Formula & Space group & Case & Theory & Remark & Result \\
\hline
lead titanium oxide (Pb$_3$TiO$_5$) & P2$_1$ & - & r2SCAN+rVV10 & - & V/N 17.2 Å3/atom \\
SmCuS2 & P21/c & - & DD-r2SCANH & 4f levels left out & calculated bandgap energy 2.14 eV \\
ScPt2Si & Cmcm & - & r2SCAN & - & density 12.11 g/cm3; ΔE vs. competing phases -4 meV per atom; cohesion energy 6.23 eV atom⁻¹; electronic density of states at the Fermi level N(E$_F$) 0.25 per eV per atom \\
hafnium vanadium nitride (Hf$_3$V$_3$N) & Fd$\bar{3}$m & (110) facet & r2SCAN+rVV10 & - & surface energy σ 2.56 J/m² \\
sodium gallium phosphide (NaGaP) & C2/m & $\mathrm{V_{Ga}}^{×}$, gallium chemical potential at its upper limit & r2SCAN & - & E$_{form}$ 2.19 eV \\
As$_2$CuGa$_3$Se$_2$ & P$\bar{4}$m2 & - & DD-r2SCANH with spin-orbit coupling & - & calculated bandgap energy 0.76 eV \\
Hf-Ti-Al compound HfTiAl & P$\bar{3}$m1 & (11$\bar{2}$0) facet & r2SCAN & on (11−20), nearest to Ti & E$_a$(H$_2$O* dissociation, r2SCAN) 0.25 eV; r2SCAN saddle-point energy for H$_2$O dissociation -0.662 eV \\
HfZrN2 & R-3m & - & r2SCAN & - & surface energy γ of the lowest-energy face in its most stable termination at the nitrogen-rich limit 1.48 J/m²; work function of the most stable termination of the lowest-energy surface in the N-rich limit 2.33 eV \\
aluminum titanium oxide (Al$_4$TiO$_8$) & C2/m & - & HSE06 & - & calculated E$_g$^dir 4.19 eV \\
HfPtZn2 & Cmcm & (110) surface & r2SCAN & - & surface energy σ 1.52 J/m² \\
ordered Cd$_{0.2}$Zn$_{0.8}$Te & P3m1 & - & DD-r2SCANH with spin-orbit coupling & - & DD-r2SCANH minimum direct gap minus fundamental gap 0.00 eV \\
Br$_2$ORb$_4$ & I4/mmm & - & HSE06 & - & calculated bandgap energy 1.71 eV \\
FeZn2 & I4/mmm & - & r2SCAN & - & heat of formation -0.01 eV atom⁻¹ \\
GeSi$_2$Ta$_5$ & I4/mcm & - & r2SCAN & - & shear modulus 138 GPa; elastic modulus (E) 344 GPa \\
Cl$_6$Li$_2$Te & P$\bar{3}$1m & - & HSE06 & - & calculated E$_g$^dir 3.42 eV \\
D023 HfAl3 & I4/mmm & (116) surface & r2SCAN & - & surface energy σ 1.66 J/m² \\
GeO$_5$Y$_2$ & C2/c & - & HSE06 & - & heat of formation -3.05 eV atom⁻¹ \\
zirconium tantalum nitride (ZrTaN$_2$) & P4/mmm & - & r2SCAN & - & B$_0$ 305 GPa \\
copper magnesium indium telluride (CuMgInTe$_3$) & Cm & (010) facet & r2SCAN & - & IP 5.06 eV \\
Cu$_3$NbSe$_2$Te$_2$ & Cmm2 & - & r2SCAN & - & shear modulus 24 GPa; elastic modulus (E) 60 GPa \\
barium osmium nitride (Ba$_3$OsN$_3$) & P6$_3$/m & - & HSE06 & - & calculated bandgap energy 0.49 eV \\
NdOPZn & R$\bar{3}$m & - & r2SCAN & - & heat of formation -2.04 eV atom⁻¹ \\
BeCu$_2$GeSe$_4$ & I$\bar{4}$2m & - & HSE06 & - & calculated E$_g$^dir 0.81 eV \\
Ca$_7$Ge$_{16}$O$_{40}$Sn & C2 & - & HSE06 & - & calculated E$_{gap}$ with SO coupling 3.23 eV; density 4.96 g/cm3; ΔE vs. competing phases 22 meV per atom \\